Simulation summary

| Compound | Symmetry | Functional | Atomic volume [Å³/atom] |
|---|---|---|---|
| HfCo5 | P6/mmm | r2SCAN meta-GGA | 13 |
| Sc3ZrCoRh3SbTe3 | Cm | r2SCAN+rVV10 | 20 |